Computed values

Calculations on Rh2MgSi (Fm-3m) with r2SCAN yield a mean Bader basin volume V_Bader of Mg of 4.6 Å^3, a mean Bader basin volume V_Bader of Rh of 18.0 Å^3 and a mean Bader basin volume V_Bader of Si of 12.1 Å^3.
Calculations on La2Pd2In (P4/mbm) with r2SCAN yield a mean Bader basin volume V_Bader of La of 22.4 Å^3, a mean Bader basin volume V_Bader of Pd of 25.0 Å^3 and a mean Bader basin volume V_Bader of In of 29.4 Å^3.
With r2SCAN, we obtain for PtIr5 (Cmmm) a mean Bader basin volume V_Bader of Ir of 14.3 Å^3 and a mean Bader basin volume V_Bader of Pt of 14.8 Å^3.
With r2SCAN, we obtain for NiCo2Fe (I-4m2) a mean Bader basin volume V_Bader of Fe of 10.4 Å^3, a mean Bader basin volume V_Bader of Co of 11.0 Å^3 and a mean Bader basin volume V_Bader of Ni of 11.3 Å^3.
Calculations on Sn2Al3NiLa3 (P-62m) with r2SCAN yield a mean Bader basin volume V_Bader of La of 23.7 Å^3, a mean Bader basin volume V_Bader of Ni of 21.5 Å^3, a mean Bader basin volume V_Bader of Al of 19.9 Å^3 and a mean Bader basin volume V_Bader of Sn of 34.5 Å^3.
With r2SCAN, we obtain for ZnCu6Pt5 (Immm) a mean Bader basin volume V_Bader of Pt of 17.2 Å^3, a mean Bader basin volume V_Bader of Cu of 10.5 Å^3 and a mean Bader basin volume V_Bader of Zn of 10.9 Å^3.
Calculations on C14H16Ag2F6N6O8S2 (C2/m) with r2SCAN+rVV10 yield a mean Bader basin volume V_Bader of F of 15.9 Å^3.
With r2SCAN, we obtain for Pd2Mg9La (I4_1/amd) a mean Bader basin volume V_Bader of La of 30.0 Å^3, a mean Bader basin volume V_Bader of Mg of 12.4 Å^3 and a mean Bader basin volume V_Bader of Pd of 56.7 Å^3.